Crystal, Space group, Functional, Remark, Energy of mixing from MgPdGa and MgNiGa in the P-62m structure [meV/atom]
Ga3 Mg3 Ni2 Pd1, P-6, HSE06, doubtful: it includes the strain energy of another functional's geometry, -8.199